{"formula": "gaseous SbH2(SiH3)⁺", "case": "doublet, cation of: dihydrido(silyl)antimony", "xc": "ωB97X-D3(BJ)", "Sb–H distance (center to ligand) [angstrom]": 1.672, "interatomic distance d(Sb-Si) [angstrom]": 2.580, "∠H–Sb–H [deg]": 104, "H–Sb–Si angle [deg]": 115}
{"formula": "cubic diamond (C)", "case": "substitutional O (O_C), lowest-energy structure taken separately for each charge", "xc": "HSE06 hybrid DFT", "lowest eigenvalue of the elastic dipole tensor in charge state -1, with the Fermi level at the VBM (positive for lattice expansion) [eV]": -3.6, "middle eigenvalue of the elastic dipole tensor, charge state -1, E_F at the valence band maximum (positive for lattice expansion) [eV]": 17.2, "elastic dipole tensor, max. principal value (q = -1, E_F at VBM, > 0 for expansion) [eV]": 28.2}
{"formula": "5-atom Ag nucleus on a substrate-free MoS2 monolayer with one S vacancy for every 16 top S sites", "case": "most stable structure located, not reacted with the substrate", "xc": "r2SCAN+rVV10", "remark": "this method missed its lab check; each separated part has a vacancy of its own", "E_b/n relative to isolated adatoms (positive = attractive) [eV]": -0.54, "E_(N−1) + E_1 − E_N (adsorbed clusters and isolated adatom) [eV]": -0.78, "energy required to break up into separate 3- and 2-atom clusters on the surface [eV]": 0.12}
{"formula": "2H-WSe2 (space group P63/mmc) with V replacing 3.12% of the W atoms (5.0×10²⁰ cm⁻³)", "case": "bulk layered structure, periodically repeated neutral impurities, r2SCAN+rVV10 lattice of the pure host, spin-orbit coupling not included", "xc": "r2SCAN on r2SCAN+rVV10 geometries", "remark": "the same calculation in HSE06 missed its lab check; the sampled k-points may miss some valleys", "hole optical effective mass (undoped host, same hole concentration, jellium background) [m₀]": 0.889, "unscreened Drude plasma frequency of the pure host with equivalent jellium-compensated hole doping [eV]": 0.884}